{"compound": "Mo4S4Se6W", "space_group": "Cm", "system": "freestanding sheet, 2-layer", "method": "DFT (LDA)", "remark": "doubtful", "CBM depth below vacuum [eV]": 4.56}
{"compound": "Ca5S6Sr(0 1 0) surface", "space_group": "C2/m", "system": "12.1 Å thin film", "method": "r2SCAN+D3(BJ)-ATM", "CBM depth below vacuum [eV]": 2.27}
{"compound": "InO3Rh perovskite(0 0 1) surface", "system": "5.3 Å thin film", "method": "DFT (r2SCAN)", "CBM depth below vacuum [eV]": 4.83}
{"compound": "Mo2SSe2Te", "space_group": "C2/m", "system": "freestanding sheet, 2-layer", "method": "DFT (r2SCAN)", "CBM depth below vacuum [eV]": 4.57}
{"compound": "NiSnO3", "space_group": "R-3", "system": "(0001) surface, 9.2 Å film", "method": "hybrid DFT (HSE06)", "CBM depth below vacuum [eV]": 4.27}
{"compound": "S4ScTa", "space_group": "P2/m", "system": "freestanding sheet, 1L", "method": "vdW-DF", "CBM depth below vacuum [eV]": 5.97}
{"compound": "aragonite calcium carbonate(0 0 1) surface", "space_group": "Pnma", "system": "7.9 Å thin film", "method": "DFT (r2SCAN)", "CBM depth below vacuum [eV]": 0.48}
{"compound": "YFeF6", "space_group": "C2/m", "system": "(100) surface, 7.9 Å film", "method": "hybrid DFT (HSE06)", "CBM depth below vacuum [eV]": 7.99}
{"compound": "ordered AlP0.5Sb0.5(1 1 0) surface", "space_group": "I-42d", "system": "6.2 Å thin film", "method": "DFT (LDA)", "CBM depth below vacuum [eV]": 5.30}
{"compound": "Mo2S3Se3Ti", "space_group": "Cm", "system": "freestanding sheet, 1L", "method": "r2SCAN+rVV10", "remark": "doubtful", "CBM depth below vacuum [eV]": 5.64}
{"compound": "scheelite-type sodium perrhenate(1 0 1) surface", "system": "9.8 Å thin film", "method": "HSE06@PBE", "CBM depth below vacuum [eV]": 2.82}
{"compound": "Sn2GeSi", "space_group": "Ama2", "system": "(010) surface, 12.1 Å film, hydrogen-capped", "method": "optB88-vdW", "CBM depth below vacuum [eV]": 4.30}
{"compound": "yttrium disulfide(0 0 1) surface", "space_group": "P2_1/c", "system": "7.7 Å thin film", "method": "DFT (PBEsol)", "CBM depth below vacuum [eV]": 4.29}
{"compound": "Ag2GeIn2O6(1 1 0) surface", "space_group": "C2/m", "system": "9.4 Å thin film", "method": "DFT (r2SCAN)", "CBM depth below vacuum [eV]": 4.04}
{"compound": "Cl4GaOTa", "system": "freestanding sheet", "method": "DFT (PBEsol)", "CBM depth below vacuum [eV]": 5.04}
{"compound": "CoC4N2H4Cl2", "system": "arsenic substituting for carbon in a sheet, 1-in-8 replacement", "method": "DFT (r2SCAN)", "remark": "doubtful: the run may have ended in a false, metastable or unconverged electronic or spin state", "CBM depth below vacuum [eV]": 4.38}